DFT results

Compound, Symmetry, System, Method, Calculated electronic band gap [eV], measured
HfMg, P4/nmm, -, HSE06 hybrid DFT, 0.0, -
Ti2SnSe6, P-3m1, -, mTASK, 0.5, -
tetragonal lanthanum carbide, -, -, HISS, 0.0, "band gap = 0 eV (tI6 (CaC2 type), a metal, no gap)"
ZnLaAg2, R-3m, on the lattice of MgLaAg2, HSE06 hybrid DFT, 0.0, -